- MgCd2Se3 [C2/m, #12]: HSE06 ΔHf -0.9 eV/atom
- Re2SSe2Te [P-1, #2], two-dimensional crystal, layer number N = 1: rev-vdW-DF2 harmonic average of the effective mass of holes over crystal directions 1.027 m₀
- Rb3NbSeSTe2 [Cm, #8]: PBEsol one-third of the trace of the high-frequency dielectric tensor 4.636, polarization-averaged long-wavelength refractive index 2.153
- CaBiS2Br (0 1 0) surface [C2/m, #12], 8.0 Å thick: PBEsol electron affinity (EA) 3.7 eV
- Pd14CuBi [Amm2]: r2SCAN+SOC D(E) averaged from about 0.4 eV below to about 0.4 eV above EF 1.278 states/eV per atom
- In2AlP3 [C2221], neutral In-on-Al antisite, 24-atom cell, from the pure elements: r2SCAN+D3(BJ) (remark: doubtful: it includes the strain energy of another functional's geometry) energy of formation 0.8 eV
- Ga7Te10 [R32, #155], point defect Li(Ga) (site 2 of 3), substitution level 1/14: rev-vdW-DF2 (remark: doubtful: it includes the strain energy of another functional's geometry) energy of substitution -0.7 eV
- ZrPd2Cu (1 0 0) surface [Pmmn, #59], 6.8 Å thick: vdW-DF3-opt1 work function φ 4.4 eV